Simulation summary

With r²SCAN, we obtain for intermetallic BaIrZn2Ga (space group P4/mmm) a mean interband ε2 from 800 to 2500 nm of 2.5.
With r²SCAN, we obtain for NaPdF6 (sodium palladium fluoride) (space group R-3) a nearest neighbours (Pd–F) of 1.88 Å and a nearest neighbours (Na–F) of 2.29 Å.